| Crystal | Space group | System | Method | Remark | ⁹¹Zr anisotropic hyperfine coupling constant b (A∥ = a + 2b) [MHz] |
|---|---|---|---|---|---|
| monoclinic ZrO2 | P21/c | Ge on Zr's site next to Ge on Zr's site, charge +1, spin 1/2, about Ci symmetry, nucleus: Zr with 7 O at 2.04 to 2.29 Å, 4.81 Å from the atom with the most spin, mean of 2 alike | HSE06 | the isotropic part lacks core polarization | -0.02 |